Simulation summary

| Compound | Space group | System | Functional | Remark | Result |
|---|---|---|---|---|---|
| ZrSiC2 | P3m1 | +0.75% biaxial strain in the (0001) plane | revTPSS | - | directionally averaged hole effective mass (harmonic mean) 0.322 mₑ |
| Rb2CaMgSb2 | P-4m2 | +1% uniaxial strain along [001] | hybrid DFT (HSE06) | doubtful | directionally averaged hole effective mass (harmonic mean) 0.788 mₑ |
| C8H6N2S6 | P2_1/c | at 2 GPa | r2SCAN+D3(BJ) | - | directionally averaged hole effective mass (harmonic mean) 0.897 mₑ |
| KMgAsO4 | I-4 | - | DFT (r2SCAN) | - | directionally averaged hole effective mass (harmonic mean) 5.596 mₑ; shear modulus (VRH average) 11.65 GPa; VRH-averaged elastic modulus E 32.13 GPa; elastic stiffness c11 80.54 GPa; elastic stiffness c12 27.95 GPa |
| Ga5AlP2As4 | Pmm2 | +3.6% shear strain between [010] and [001] | SCAN | - | directionally averaged hole effective mass (harmonic mean) 0.181 mₑ; strain energy 5.537 meV/atom; shearing stress (τ) 2.242 GPa |
| KIrS2 | P63/mmc | - | DFT-PBEsol | - | directionally averaged hole effective mass (harmonic mean) 0.920 mₑ; shear modulus (VRH average) 40.94 GPa; VRH-averaged elastic modulus E 104.2 GPa; elastic stiffness c11 174.3 GPa; elastic stiffness c12 65.16 GPa |
| MgHg2Zn3Te6 | Pmm2 | at 1 GPa | DFT (r2SCAN) | - | directionally averaged hole effective mass (harmonic mean) 0.221 mₑ |
| MgMn2NbO6 | P1 | - | DFT-PBEsol | - | directionally averaged hole effective mass (harmonic mean) 3.045 mₑ; shear modulus (VRH average) 62.81 GPa; VRH-averaged elastic modulus E 165.1 GPa; largest local magnetic moment (spin contribution) 3.879 Bohr magnetons; Poisson's ratio (Voigt–Reuss–Hill average) 0.314; vL (polycrystal) 6.786 km/s |
| CdHg3S4 | P-43m | - | TASK | - | directionally averaged hole effective mass (harmonic mean) 0.240 mₑ |
| Zr2SnSiO8 | Imm2 | - | DFT (r2SCAN) | - | directionally averaged hole effective mass (harmonic mean) 1.726 mₑ |
| Cd2Mg4S5Se | P3m1 | - | DFT (r2SCAN) | - | directionally averaged hole effective mass (harmonic mean) 0.506 mₑ |
| MoWTe4 | P-6m2 | - | r2SCAN+rVV10 | doubtful | directionally averaged hole effective mass (harmonic mean) 1.288 mₑ |
| MgCd3SeTe3 | R3m | - | BLYP | - | directionally averaged hole effective mass (harmonic mean) 0.214 mₑ |
| Sr2BiTaO6 | Fm-3m | - | MGGAC | - | directionally averaged hole effective mass (harmonic mean) 0.356 mₑ |
| ZrSn2SSe5 | P3m1 | - | rev-vdW-DF2 | - | directionally averaged hole effective mass (harmonic mean) 0.684 mₑ |
| GaAsS4 | I-4 | - | DFT (LDA) | doubtful | directionally averaged hole effective mass (harmonic mean) 0.463 mₑ |
| COS | R3m | at 4.5 GPa | rVV10 | - | directionally averaged hole effective mass (harmonic mean) 2.497 mₑ |
| r-BN | - | at 4.5 GPa | non-SCC DFTB+LJ (tight binding) | doubtful | directionally averaged hole effective mass (harmonic mean) 0.938 mₑ |
| Ga4AlAsP4 | Imm2 | +6.75% shear strain between [100] and [010] | DFT (r2SCAN) | - | directionally averaged hole effective mass (harmonic mean) 0.235 mₑ; strain energy 11.38 meV/atom; shearing stress (τ) 2.598 GPa |
| CdMgSeTe | Pmn2_1 | on the lattice of HgMgSeTe | DFT (r2SCAN) | - | directionally averaged hole effective mass (harmonic mean) 0.514 mₑ; shear modulus (VRH average) 15.68 GPa; VRH-averaged elastic modulus E 41.93 GPa; Poisson's ratio (Voigt–Reuss–Hill average) 0.337; vL (polycrystal) 3.711 km/s |
| NaBaTiBiO6 | F-43m | -1% biaxial strain in the (001) plane | hybrid DFT (HSE06) | doubtful | directionally averaged hole effective mass (harmonic mean) 1.252 mₑ |
| Bi2SO5 | P1 | at 5 GPa | DFT (r2SCAN) | - | directionally averaged hole effective mass (harmonic mean) 1.521 mₑ |
| Hf2Zr2S5Se3 | Pm | +4.5% shear strain between [100] and [010] | DFT (LDA) | doubtful: the gap is so narrow that the bands may be inverted | directionally averaged hole effective mass (harmonic mean) 0.254 mₑ |
| Y3Ta2N5O2 | I4/mmm | - | rMS-RPBEl | doubtful | directionally averaged hole effective mass (harmonic mean) 0.892 mₑ |
| La2STeH2 | P-3m1 | +3% uniaxial strain along [1-100] | PBEsol+D3(BJ) | doubtful | directionally averaged hole effective mass (harmonic mean) 0.629 mₑ |
| C14H12O8S4 | P-1 | +2% biaxial strain in the (001) plane | r2SCAN+D3(BJ) | - | directionally averaged hole effective mass (harmonic mean) 2.393 mₑ |
| Hf2SnS2Se4 | P3m1 | at 1 GPa | DFT (LDA) | doubtful: the gap is so narrow that the bands may be inverted | directionally averaged hole effective mass (harmonic mean) 0.246 mₑ |
| LuSc3C3 | Cc | - | AM05 | doubtful: the gap is so narrow that the bands may be inverted | directionally averaged hole effective mass (harmonic mean) 0.123 mₑ |
| FrAgSnCl2F4 | C2 | +1.6% biaxial strain in the (001) plane, other dimensions held | hybrid DFT (HSE06) | doubtful | directionally averaged hole effective mass (harmonic mean) 5.987 mₑ |
| Na2K2ZnBi2 | R-3m | - | optB88-vdW | - | directionally averaged hole effective mass (harmonic mean) 0.805 mₑ |
| As7PS12 | Pm | on the lattice of Sb7PS12 | rev-vdW-DF2 | - | directionally averaged hole effective mass (harmonic mean) 1.637 mₑ |
| AlGa4PAs4 | R3m | - | r2SCAN-L | - | directionally averaged hole effective mass (harmonic mean) 0.165 mₑ |